DFT results

With optB88-vdW//r²SCAN+rVV10, we obtain for the reaction Ta(NMe2)5 → Ta(NMe2)4* + NMe2* (Ta(NMe2)5 = pentakis(dimethylamido)tantalum) at a full inhibitor layer of acetic acid (bound by AcOH → C2H3O2* + ½ H2; 7.4 per nm²) on clean W(110) (A = 1.48 nm² per cell) (remark: not checked against measurements; a surface atom is drawn up, over an unknown barrier; from a constrained structure, not a true saddle; the inhibitors move aside, over an unknown barrier) an apparent activation energy relative to the separated reactants of 6.65 eV, a surface reaction barrier starting from the adsorbed state of 7.48 eV and a ΔE_TS, inhibited minus uninhibited surface, each at its best site of 8.59 eV.
With optB88-vdW//r²SCAN+rVV10, we obtain for the reaction Ru(EtCp)2 → Ru(EtCp)* + EtCp* (Ru(EtCp)2 = bis(ethylcyclopentadienyl)ruthenium) at a full inhibitor layer of 3-hexyne (bound by hexyne → C6H9* + ½ H2; 3.3 per nm²), less one molecule per cell, on clean Mo(110) (A = 1.54 nm² per cell) (remark: not checked against measurements; from a constrained structure, not a true saddle; the inhibitors move aside, over an unknown barrier) an apparent activation energy relative to the separated reactants of 1.08 eV, a surface reaction barrier starting from the adsorbed state of 1.96 eV and a ΔE_TS, inhibited minus uninhibited surface, each at its best site of 3.26 eV.
With optB88-vdW//r²SCAN+rVV10, we obtain for the reaction [C4H7O]* + Hf(MeCp)2Me(OMe) → Me* + [C4H7O]Hf(MeCp)2(OMe)* (Hf(MeCp)2Me(OMe) = methoxo(methyl)bis(methylcyclopentadienyl)hafnium) at a full inhibitor layer of butanal (bound by butanal → C4H7O* + ½ H2; 3.8 per nm²), less one molecule per cell, on clean Ru(0001) (A = 1.57 nm² per cell) (remark: not checked against measurements; an unconfirmed saddle) an apparent activation energy relative to the separated reactants of -0.48 eV and a surface reaction barrier starting from the adsorbed state of 0.79 eV.
Calculations on the reaction O-H* + Hf(NMe2)4 → O-Hf(NMe2)3* + HNMe2 (Hf(NMe2)4 = tetrakis(dimethylamido)hafnium) at a full inhibitor layer of methanesulfonic acid (bound by MeSO3H + OH* → CH3SO3* + H2O; 3.4 per nm²), less one molecule per cell, on amorphous SiO2 with 4.1 OH per 100 Å² of surface (A = 1.45 nm² per cell) with rev-vdW-DF2//r²SCAN+rVV10 (remark: not checked against measurements; an unconfirmed saddle; one patch of a glass that a learned potential made; the slab has a lower form) yield an apparent activation energy relative to the separated reactants of -0.60 eV and a surface reaction barrier starting from the adsorbed state of 0.06 eV.
With r²SCAN+rVV10, we obtain for the reaction O-H* + MoCl5 → O-MoCl4* + HCl at a full inhibitor layer of CF3C2H4SH (bound by CF3C2H4SH + OH* → C3H4SF3* + H2O; 2.7 per nm²), less one molecule per cell, on amorphous Al2O3 with 7.2 OH per 100 Å² of surface (A = 1.11 nm² per cell) (remark: not checked against measurements; an unconfirmed saddle; one patch of a glass that a learned potential made; the slab has a lower form) an apparent activation energy relative to the separated reactants of -0.42 eV, a surface reaction barrier starting from the adsorbed state of 1.53 eV and a ΔE_TS, inhibited minus uninhibited surface, each at its best site of 0.90 eV.
Calculations on the reaction N-H* + Hf(NMe2)4 → N-Hf(NMe2)3* + HNMe2 (Hf(NMe2)4 = tetrakis(dimethylamido)hafnium) at a full inhibitor layer of 2,2,6,6-tetramethyl-3,5-heptanedione (enol) (bound by Hthd + NH2* → C11H19O2* + NH3; 1.7 per nm²), less one molecule per cell, on amorphous Si3N4 with 4.3 NH2 and 4.3 NH per nm² (1.16 nm² cell) with HSE06-D3(BJ)//r²SCAN+rVV10 (remark: not checked against measurements; its edge-sharing tetrahedra may be unusually reactive; one patch of a glass that a learned potential made; the reference layer relaxed to a lower form; the slab has a lower form) yield an apparent activation energy relative to the separated reactants of 0.02 eV, a surface reaction barrier starting from the adsorbed state of 1.15 eV, a ΔE_TS, inhibited minus uninhibited surface, each at its best site of 0.94 eV, a ΔE_rxn (separated reactants → adsorbed products) of -0.95 eV and a ΔE_r for non-interacting reactants going to non-interacting products of -0.51 eV.
With HSE06-D3(BJ)//r²SCAN+rVV10, we obtain for the reaction O-H* + HfI4 → O-HfI3* + HI at a full inhibitor layer of (dimethylamino)trimethylsilane (bound by SiMe3(NMe2) + H* → SiC3H9* + C2H7N; 2.5 per nm²) on amorphous HfO2 with 6.7 OH per 100 Å² of surface (A = 1.19 nm² per cell) (remark: not checked against measurements; one patch of a glass that a learned potential made) an apparent activation energy relative to the separated reactants of -0.13 eV, a surface reaction barrier starting from the adsorbed state of 1.44 eV, a ΔE_TS, inhibited minus uninhibited surface, each at its best site of 2.48 eV, a ΔE_rxn (separated reactants → adsorbed products) of -1.50 eV and a ΔE_r for non-interacting reactants going to non-interacting products of -1.06 eV.
Calculations on the reaction Hf(NMe2)4 → C8H23HfN4* + H* (by C-H scission; Hf(NMe2)4 = tetrakis(dimethylamido)hafnium) at a full inhibitor layer of 2,2,6,6-tetramethyl-3,5-heptanedione (enol) (bound by Hthd → C11H19O2* + ½ H2; 1.3 per nm²) on clean Cu(111) (A = 1.48 nm² per cell) with rev-vdW-DF2//r²SCAN+rVV10 (remark: not checked against measurements; the inhibitors move aside, over an unknown barrier) yield an apparent activation energy relative to the separated reactants of 0.26 eV, a surface reaction barrier starting from the adsorbed state of 1.08 eV and a ΔE_rxn (separated reactants → adsorbed products) of 0.01 eV.